Simulation summary

With r2SCAN+rVV10 with HSE06 band edges, we obtain for a BeF2(10-11)/Si(110) heterostructure a valence offset (film less substrate) of -6.80 eV and a conduction offset (film less substrate) of 3.15 eV.
Calculations on a PbF2(111)/hexagonal MoTe2(0001) heterostructure with r2SCAN+rVV10 with HSE06 band edges yield a valence offset (film less substrate) of -2.48 eV and a conduction offset (film less substrate) of 1.74 eV.
With r2SCAN+rVV10 with HSE06 band edges, we obtain for an InGaN2(100) [wurtzite (11-20)]/Cu2O(111) heterostructure a valence offset (film less substrate) of -0.474 eV and a conduction offset (film less substrate) of -0.832 eV.
With r2SCAN+rVV10 with HSE06 band edges, we obtain for Fm-3m CeO2(111) on R-3m CdCl2(0001) a valence offset (film less substrate) of 2.02 eV and a conduction offset (film less substrate) of 0.637 eV.
Calculations on an InF3(01-12)/LaBO3(100) heterostructure, lattice match 2 with r2SCAN+rVV10 with HSE06 band edges yield a valence offset (film less substrate) of -2.79 eV and a conduction offset (film less substrate) of -3.08 eV.
Calculations on a KLaO2(0001)/WSe2(0001) heterostructure with r2SCAN+rVV10 with HSE06 band edges yield a valence offset (film less substrate) of 0.399 eV and a conduction offset (film less substrate) of 4.11 eV.
Calculations on an In2O3(100)/Si2CN4(100) heterostructure with r2SCAN+rVV10 with HSE06 band edges yield a valence offset (film less substrate) of -0.387 eV and a conduction offset (film less substrate) of -3.55 eV.
Calculations on a LaOS(110)/V2O5(001) heterostructure with r2SCAN+rVV10 with HSE06 band edges yield a valence offset (film less substrate) of 2.43 eV and a conduction offset (film less substrate) of 2.11 eV.